Calculated properties

the reactant complex of the gas-phase ligand exchange Ta(C2H5)F4 + Zn(C2H5)2 → Ta(C2H5)2F3 + Zn(C2H5)F, singlet | ωB97X-D3(BJ) | Zn–F separation for the bond created by the reaction: 2.45 angstrom | Zn-F Mayer bond order (bond formed by the reaction): 0.08